Computed values

Calculations on F substituting for S (next to 1 Mg, 1 Sc and 2 Ti) in MgScTiS4 (Imma) (6.25% F) with GGA-PBEsol yield a density of electronic states g(E) within roughly 0.4 eV on either side of the Fermi level of 0.414 states/eV per atom, a spin polarisation in the vicinity of the Fermi level of 16.49 %, a total magnetic moment per cell of 2.763 Bohr magnetons and a max. atomic spin moment ms of 0.601 Bohr magnetons. Calculations on Al substituting for Hg in AgHg2TlS4 (I-42m) (1 in 8) with r²SCAN yield a unit-cell edge length a of 5.905 Å, a unit-cell parameter c of 11.76 Å, a ⟨dNN⟩ (dopant site, 4-fold coordination) of 2.289 Å and a volumetric strain based on volume per atom of -0.961 %.